| Compound | Space group | System | Functional | Remark | Mean electron mass [electron masses] |
|---|---|---|---|---|---|
| Pb3ZrTi2O9 | Pmm2 | - | DFT (r2SCAN) | doubtful | 1.22 |
| Ti2N2O | Cmc21 | +0.75% biaxial strain in the (010) plane | DFT-PBEsol | doubtful: the k-points may have missed a band edge, or a crossing of bands | 0.94 |
| MgAl2S2Se2 | R-3m | -1.6% biaxial strain in the (0001) plane | PBE+D3(BJ) | - | 0.43 |
| tetragonal ordered AlSb0.5As0.5 | P-4m2, No. 115 | - | DFT-PBEsol | - | 0.12 |
| trigonal CdZnSeTe | P3m1, No. 156 | (11-20)-plane biaxial strain: +0.75% | DFT (LDA) | - | 0.07 |
| vacancy-ordered double perovskite Rb2SnBr6 | - | (110) in-plane biaxial strain of +1%, no out-of-plane cell relaxation | DFT-PBE | - | 0.41 |
| GaPSe4 | I-4 | -1.2% biaxial strain in the (001) plane | DFT-PBE | - | 0.78 |
| orthorhombic Cd2ZnTe3 | Cmc21, No. 36 | - | DFT-PBEsol | - | 0.07 |
| rhombohedral Bi2Te2Se | R3m, No. 160 | +1.6% axial strain in the [1-100] direction | PBE+D3(BJ) | - | 0.10 |
| La2YAlO6 | C2/m | on the lattice of La2ScAlO6 | DFT-PBEsol | - | 0.99 |
| monoclinic Na2Cu2TeO6 | C2/m, No. 12 | +1.5% axial strain in the [001] direction | DFT (r2SCAN) | doubtful | 5.58 |
| orthorhombic MoSeTe | Pmmn, No. 59 | - | rev-vdW-DF2 | doubtful | 0.78 |
| rhombohedral Na2Nb2O3S3 | R3, No. 146 | - | DFT-PBE | - | 0.98 |
| rhombohedral GaLuO3 | R-3, No. 148 | - | r2SCAN+D4 | - | 0.34 |
| Cs2SnPbI6 | P4/m | - | DFT-PBE | - | 0.17 |
| rhombohedral InGa2AlS6 | R3, No. 146 | - | WC | - | 0.12 |
| orthorhombic GeSe | - | -0.75% axial strain in the [001] direction | DFT (LDA) | - | 0.24 |
| trigonal ScBN2 | P3m1, No. 156 | - | DFT-PBEsol | doubtful | 0.94 |
| cubic CaTiO3 | Pm-3m | - | DFT (r2SCAN) | - | 0.59 |
| tetragonal Rb4HCl3 | P4/mmm, No. 123 | - | DFT-PBE | - | 0.52 |
| trigonal ScGe2SbTe5 | P3m1, No. 156 | (0001)-plane biaxial strain: -1.5% | rev-vdW-DF2 | - | 0.47 |
| Na3H6TaO7 | R3 | - | DFT-PBE | - | 0.54 |
| monoclinic ordered Sn0.5Ge2.5N4 | Pm, No. 6 | - | DFT (LDA) | - | 0.22 |
| trigonal MgZnSSe | P3m1, No. 156 | (0001)-plane biaxial strain: +1% | DFT-PBE | - | 0.20 |